{"formula": "clean Pt(111) surface", "case": "reaction Hf(NMe2)4 → C8H23HfN4* + H* (by C-H scission; Hf(NMe2)4 = tetrakis(dimethylamido)hafnium) at a full inhibitor layer of acetic acid (bound by AcOH → C2H3O2* + ½ H2; 7.2 per nm²), 1.67 nm² cell, gas at 10 Pa", "xc": "transition-state theory on r2SCAN+rVV10", "remark": "not checked against measurements; a product has no bond to the surface, and might desorb; an inhibitor lifts off the surface, over an unknown barrier; an unconfirmed saddle; assumes that the H is carried off; includes a rearrangement of the surface; the inhibitors move aside, over an unknown barrier; with estimated vibrations", "log₁₀ of the net reaction rate per surface site (s⁻¹) at 150 °C, side reactions ignored": -8.3, "log₁₀ of the net reaction rate per surface site (s⁻¹) at 250 °C, side reactions ignored": -7.9, "log₁₀ of the net reaction rate per surface site (s⁻¹) at 350 °C, side reactions ignored": -7.5}
{"formula": "bare W(110)", "case": "reaction TaCl5 → TaCl4* + Cl* at a full inhibitor layer of butanethiol (bound by BuSH → C4H9S* + ½ H2; 6.1 per nm²), 1.48 nm² cell, gas at 10 Pa", "xc": "transition-state theory on rev-vdW-DF2//r2SCAN+rVV10", "remark": "not checked against measurements; a higher saddle may lie on the way; an unconfirmed saddle; the inhibitors move aside, over an unknown barrier; the product can fall back, so it assumes a further step that takes 1 s; with estimated vibrations", "log₁₀ of the net reaction rate per surface site (s⁻¹) at 250 °C, side reactions ignored": -33.3, "log₁₀ of the net reaction rate per surface site (s⁻¹) at 400 °C, side reactions ignored": -29.1, "log₁₀ of the net reaction rate per surface site (s⁻¹) at 550 °C, side reactions ignored": -26.3}